At the r2SCAN+rVV10 level, HfBePb (Cmcm) shows a net magnetic moment μ of 0.0 Bohr magnetons per atom.
At the r2SCAN meta-GGA level, ZrCoGe (Pnma) shows a net magnetic moment μ of 0.0 Bohr magnetons per atom.
According to r2SCAN meta-GGA, IrGaSn (R-3m) has a net magnetic moment μ of 0.0 Bohr magnetons per atom.
At the r2SCAN meta-GGA level, TaCoNi$_{2}$ (Ama2) shows a net magnetic moment μ of 0.0 Bohr magnetons per atom.
According to r2SCAN meta-GGA, LuTaOs2 (Fm-3m) has a net magnetic moment μ of 0.0 Bohr magnetons per atom.
According to r2SCAN+rVV10, indium antimonate (P2$_{1}$/c) has a net magnetic moment μ of 0.0 Bohr magnetons per atom.
At the DFT (PBE) level, Ba$_{2}$Pt (Fm-3m) shows a net magnetic moment μ of 0.0 Bohr magnetons per atom.
At the r2SCAN meta-GGA level, BaRh$_{2}$ (P4$_{3}$32) shows a net magnetic moment μ of 0.0 Bohr magnetons per atom.